Simulation summary

At the HSE06 level, Fe incorporated on the Hf sublattice in m-hafnium dioxide (charge +1, spin 5/2, about C1 symmetry, nucleus: Hf with 7 O at 2.04 to 2.25 Å, 3.13 Å from the atom with the most spin) (remark: hardly checked against measurements for such a metal; the isotropic part lacks core polarization) shows a principal ¹⁷⁷Hf hyperfine value (smallest in size) of 2.90 MHz, a principal ¹⁷⁷Hf hyperfine value (middle in size) of 3.36 MHz and a principal ¹⁷⁷Hf hyperfine value (largest in size) of 4.33 MHz.